Computed values

Calculations on O9Pb3TiZr2 in P3m1 with SevenNet-0 (machine-learned potential) yield a mean atomic volume of 14.4 A^3/atom.
With WC, we obtain for Ba substituting for K in K in Im-3m (1 in 32) a D(E) averaged from about 0.4 eV below to about 0.4 eV above EF of 0.745 states/eV per atom.
With DFT-PBE, we obtain for a sheet of CdCl2-type CoCl2 in R-3m (4 layers) an EA of 5.85 eV.
Calculations on Al2As2GaP in I-4m2 with HSE06@PBE yield a calculated band gap of 2.03 eV.
Calculations on the (11-20) surface of CdZnTe2 in R3m (8.9 Å film) with DFT-PBE yield a calculated band gap of 1.91 eV.
With PBEsol+D3, we obtain for a sheet of Sn2SSe3 in Cm (1 layer) (remark: doubtful) an EA of 5.28 eV.
Calculations on the (11-20) facet of Al4InP5 in R3m (film thickness 7.8 Å) with PBE+D3(BJ) yield an ionization potential of 5.83 eV.
With DFT-PBEsol, we obtain for CN2Ti3 in Immm a ρ_calc of 5.352 g/cm3, an average nearest-neighbour interatomic distance of 2.111 Å, a lattice parameter a of 2.995 Å, a b-axis length of 4.228 Å, a lattice parameter c of 8.997 Å and an average distance d_avg from N to the 6 nearest atoms of 2.121 Å.
Calculations on the (100) facet of O6Sr2TiZr in I4/m (film thickness 5.6 Å) with LDA+U yield an ionization potential of 5.34 eV.
With DFT (r2SCAN), we obtain for Ag4AlGa3Se4Te4 in C2 (remark: doubtful: it includes the strain energy of another functional's geometry) an alloy formation enthalpy from the I212121 parent compounds AgAlSeTe and AgGaSeTe of 0.582 meV/atom.
With DFT-PBE, we obtain for Ti8C2SeS in C222 a mean atomic volume of 16.1 A^3/atom.
With DFT-PBEsol, we obtain for a substitutional Hf impurity at the Nb site (Hf_Nb) in niobium disilicide in P3112 (1 out of 9) a ΔE_sub of 0.17 eV.
Calculations on a substitutional Y impurity at the Mg site (Y_Mg) in Ga2MgP2 in P63/mmc (x_Y = 25%) with DFT-PBE yield a lattice parameter a of 3.789 Å, a lattice parameter c of 16.18 Å, an average distance from the dopant site to its 6 nearest neighbors of 2.851 Å and a relative change in volume per atom of 2.163 %.
With HSE06@PBE, we obtain for the (001) facet of K2NiF4-type barium orthostannate (film thickness 13.2 Å) a calculated band gap of 4.06 eV.
With PBE+D3(BJ), we obtain for a freestanding sheet of AsI6Sb in R3 (layer number N = 1) a calculated lowest direct band-gap energy E_dir of 2.156 eV.
Calculations on the (110) facet of c-boron phosphide (film thickness 9.6 Å) with r2SCAN+D3(BJ) (remark: doubtful: it includes the strain energy of another functional's geometry) yield a surface energy σ of 2.37 J m-2.
Calculations on a freestanding sheet of AgBr4Sb in P2/m (2L) with PBE0@PBE yield an EA of 4.05 eV.
With rSCAN, we obtain for the (0001) surface of NbCo3 in P63/mmc (4.1 Å film) a vacuum work function of 4.79 eV.
Calculations on a sheet of WRe2S3Se3 with hybrid DFT (HSE06) yield a calculated band gap of 0.91 eV.
With PET-MAD-S 1.6 (machine-learned potential), we obtain for Zn2SiGeN4 in P21 an E_f of -0.60 eV per atom.
With PBE+D3(BJ), we obtain for a neutral O-site vacancy (v_O) (3-fold site) in α-vanadium pentoxide in Pmmn (simulation box of 28 atoms) (remark: doubtful: the moment doesn't fit the electron count, so bands are partly filled on this k-mesh) a net spin magnetic moment per cell of 1.876 Bohr magnetons and a largest atomic spin magnetic moment of 0.536 Bohr magnetons.
Calculations on COTaW in P3m1 with DFT-PBE yield a D(E) averaged from about 0.2 eV below to about 0.2 eV above EF of 0.808 states/eV per atom and a ⟨vF⟩ of 1.977 10⁵ m/s.
Calculations on a substitutional Bi impurity at the Se site (Bi_Se) (site 5 of 7) in Hf4SSe7 in P1 (1 out of 14) with PBE+D3(BJ) (remark: doubtful: the moment doesn't fit the electron count, so bands are partly filled on this k-mesh) yield a net spin magnetic moment per cell of 0.734 Bohr magnetons and a largest atomic spin magnetic moment of 0.159 Bohr magnetons.
With DFT-PBE, we obtain for 2H-SiC in P63mc a calculated lowest direct band-gap energy E_dir of 3.961 eV. Measurements on SiC (cubic, F-43m) find a smallest direct gap of 6.0 eV (300 K).